First-principles data

Crystal; Symmetry; Method; Result; experiment
ScZnAl; Imma; DFT-r2SCAN; volume 17 Å³ per atom; -
K2Li2Th3P4; P3m1; r²SCAN+rVV10; volume 28 Å³ per atom; -
rock-salt BaTe; -; DFT-r2SCAN; "density 4.99 g/cm³; cohesive energy 4.27 eV/atom"; density 5.13 g/cm³ (298 K), cohesive energy 707 kJ/mol, or 3.66 eV per atom (heats of formation)
Na9Sn4; P63/mmc; DFT-r2SCAN; "spin polarisation of the current, negative for the minority spin 0.0 %; lowest plasma frequency of any direction 1.42 eV; highest plasma frequency of any direction 3.21 eV; resistivity times mean free path 35.1 10⁻¹⁶ Ω m²; resistivity times mean free path, along the best axis 26.1 10⁻¹⁶ Ω m²; resistivity times mean free path, along the worst axis 113.9 10⁻¹⁶ Ω m²"; -